| Formula | Space group | Case | Method | Result | expt. |
|---|---|---|---|---|---|
| Cr<sub>2</sub>Ta<sub>3</sub>HfC<sub>6</sub> | C2 | alternating spin-up and spin-down (001) planes | GGA-PBEsol | mass density 11.83 g/cm³; average nearest-neighbour interatomic distance 2.155 Å | - |
| SnZrPb<sub>2</sub>O<sub>6</sub> | I4/m | - | r²SCAN | mass density 8.640 g/cm³; average nearest-neighbour interatomic distance 2.184 Å; a 5.773 Å; length of lattice vector c 8.308 Å; mean distance d<sub>avg</sub> of the 12 nearest atoms from the Pb site 2.913 Å | - |
| B<sub>5</sub>AlN<sub>6</sub> | R3 | - | r²SCAN | mass density 3.459 g/cm³; average nearest-neighbour interatomic distance 1.592 Å; a 4.596 Å; length of lattice vector c 13.00 Å; mean distance d<sub>avg</sub> of the 4 nearest atoms from the B site 1.595 Å | - |
| Pd<sub>2</sub>SrGe<sub>2</sub> | I4/mmm | - | GGA-PBEsol | mass density 7.614 g/cm³; average nearest-neighbour interatomic distance 2.677 Å; a 4.366 Å; length of lattice vector c 10.20 Å; mean distance d<sub>avg</sub> of the 16 nearest atoms from the Sr site 3.356 Å | a = 4.42, c = 10.104 Å (ThCr2Si2 type, X-ray powder diffraction) |
| Li<sub>3</sub>NaS<sub>2</sub> | Fd-3m | - | DFT-LDA | mass density 1.880 g/cm³; average nearest-neighbour interatomic distance 2.391 Å; a 11.51 Å; mean distance d<sub>avg</sub> of the 2 nearest atoms from the Li site 2.311 Å | - |
| NiAs-type scandium monotelluride | P6<sub>3</sub>/mmc | - | GGA-PBEsol | mass density 5.813 g/cm³; average nearest-neighbour interatomic distance 2.911 Å; a 4.061 Å; length of lattice vector c 6.901 Å; mean distance d<sub>avg</sub> of the 8 nearest atoms from the Sc site 3.046 Å | density = 5.65 g/cm³ (hexagonal, 298 K), a = 4.12, c = 6.748 Å (NiAs type, 298 K) |
| Ta2CuNiAl8 | P4/mmm | - | GGA-PBEsol | mass density 5.258 g/cm³; average nearest-neighbour interatomic distance 2.619 Å; a 6.343 Å; length of lattice vector c 5.495 Å; mean distance d<sub>avg</sub> of the 10 nearest atoms from the Ta site 2.653 Å | - |
| rock-salt scandium mononitride | - | -1.6% axial strain in the [110] direction | GGA-PBEsol | mass density 4.446 g/cm³; average nearest-neighbour interatomic distance 2.218 Å; shortest N nearest-neighbour distance 2.218 Å; maximum first-shell bond length around nitrogen 2.239 Å; mean transverse normal strain 0.306 % | unstrained ScN (cubic, Fm-3m): density = 4.21 g/cm³ (theoretical density) |
| sphalerite zinc telluride | - | (001) in-plane biaxial strain of +0.8% | GGA-PBEsol | mass density 5.696 g/cm³; average nearest-neighbour interatomic distance 2.634 Å; shortest Te nearest-neighbour distance 2.634 Å; maximum first-shell bond length around tellurium 2.634 Å; ε<sub>⊥</sub> (normal to the (001) plane) -0.908 % | unstrained ZnTe (F-43m): density = 5.51 g/cm³ (300 K) |
| Y<sub>4</sub>SbO<sub>4</sub>Cl | C2/m | - | GGA-PBE | mass density 5.022 g/cm³; average nearest-neighbour interatomic distance 2.412 Å; a 13.59 Å; length of lattice vector b 3.920 Å; length of lattice vector c 7.877 Å; β (conventional cell) 114.6 ° | - |
| HfWSTe<sub>3</sub> | P3m1 | - | rev-vdW-DF2 | mass density 8.408 g/cm³; average nearest-neighbour interatomic distance 2.701 Å; a 3.605 Å; length of lattice vector c 13.64 Å; mean distance d<sub>avg</sub> of the 6 nearest atoms from the Hf site 2.715 Å | - |
| HfZr3Se8 | Pmm2 | - | GGA-PBE | mass density 6.203 g/cm³; average nearest-neighbour interatomic distance 2.689 Å; a 4.640 Å; length of lattice vector b 9.284 Å; length of lattice vector c 6.736 Å; mean distance d<sub>avg</sub> of the 2 nearest atoms from the Se site 2.692 Å | - |